Calculated properties

Crystal; Case; Method; Remark; Result
the gas-phase reaction AgCp → Ag + Cp; -; ωB97M(2)//PBE0-D3(BJ); not checked against measurements; bond dissociation energy at 298 K (as an enthalpy) 153.7 kJ/mol
gas-phase reaction AuMe(NCMe) → AuMe + MeCN; NCMe: acetonitrile; r2SCAN-D4//PBE0-D3(BJ); this method missed its lab check; bond dissociation energy at 298 K (as an enthalpy) 113.8 kJ/mol
gas-phase reaction GeH3(NH2) → GeH3 + NH2; -; ωB97M(2)//PBE0-D3(BJ); not checked against measurements; bond dissociation energy at 298 K (as an enthalpy) 355.6 kJ/mol
the gas-phase reaction GeH3(NMe2) → GeH3 + NMe2; -; ωB97M(2)//PBE0-D3(BJ); not checked against measurements; bond dissociation energy at 298 K (as an enthalpy) 304.7 kJ/mol
the gas-phase reaction Mo(iPr)Cl5 → MoCl5 + iPr; -; ωB97M(2)//PBE0-D3(BJ); -; bond dissociation energy at 298 K (as an enthalpy) 81.2 kJ/mol
the gas-phase reaction In(NH2)2(NMe2) → In(NH2)2 + NMe2; -; r2SCAN-D4//PBE0-D3(BJ); not checked against measurements; bond dissociation energy at 298 K (as an enthalpy) 204.1 kJ/mol
gas-phase reaction WOCl4(py) → WOCl4 + pyridine; py: pyridine; r2SCAN-D4//PBE0-D3(BJ); this method missed its lab check; bond dissociation energy at 298 K (as an enthalpy) 91.0 kJ/mol
gas-phase reaction GeCl3(NC4H8) → GeCl3 + NC4H8; NC4H8: pyrrolidino; ωB97M(2)//PBE0-D3(BJ); not checked against measurements; bond dissociation energy at 298 K (as an enthalpy) 311.3 kJ/mol
gas-phase reaction ZrH3 → ZrH2 + H; -; PBE0-D3(BJ); "not checked against measurements; a ground state's spin is unsure"; "bond dissociation energy at 298 K (as an enthalpy) 290.1 kJ/mol; ΔS(298 K, 1 bar) for the reaction 107 J/(mol K)"
gas-phase reaction YFCl2 → YCl2 + F; -; r2SCAN-D4//PBE0-D3(BJ); not checked against measurements; bond dissociation energy at 298 K (as an enthalpy) 658.2 kJ/mol
gas-phase reaction TiCl4(AsH3) → TiCl4 + AsH3; -; CCSD(T)//PBE0-D3(BJ); not checked against measurements; bond dissociation energy at 298 K (as an enthalpy) 4.4 kJ/mol
gas-phase reaction Pt(CO)2 → Pt(CO) + CO; -; ωB97M-V//PBE0-D3(BJ); not checked against measurements; "bond dissociation energy at 298 K (as an enthalpy) 190.7 kJ/mol; reaction Gibbs free energy at 298 K and 1 bar 150 kJ/mol; reaction Gibbs free energy at 500 K and 1 bar 122 kJ/mol; reaction Gibbs free energy at 700 K and 1 bar 94 kJ/mol"